Simulation summary

At the MACE-MPA-0 (machine-learned potential) level, Ba3Ce4O9 [R3] shows a formation energy of -3.16 eV per atom. At the MACE-MPA-0 (machine-learned potential) level, Ga3Al4N3As4 [Imm2] (remark: doubtful: it relaxed to a cell whose proportions differ from the given one's by over 8%) shows a formation energy of -0.40 eV per atom. At the r2SCAN meta-GGA level, CePtSi [P6₃/mmc] shows a formation energy of -1.18 eV per atom. According to vdW-DF-cx, LaIn₂BiTe₄ [P2/m] has a formation energy of -0.64 eV per atom. According to DFT-LDA, chalcopyrite-type CuPN₂ (remark: doubtful: it includes the strain energy of another functional's geometry) has a formation energy of -0.44 eV per atom. At the DFT (PBEsol) level, Zr3Nb3Ir2 [Pmm2] shows a formation energy of -0.43 eV per atom. At the r2SCAN meta-GGA level, barium titanium sulfide [Pm-3m] shows a formation energy of -1.92 eV per atom. According to rVV10, CuInSb [I4mm] has a formation energy of 0.18 eV per atom. According to RPA@r²SCAN, Mo3PtB4 [Pmmm] has a formation energy of -0.35 eV per atom. According to r²SCAN-L, Ir₂CoAl₃ [P4/mmm] has a formation energy of -0.88 eV per atom. According to r2SCAN meta-GGA, Ca₂NbO₄ [I4/mmm] has a formation energy of -3.04 eV per atom. According to SCAN, Mg₃HfAu₄ [P4/mmm] has a formation energy of -0.75 eV per atom.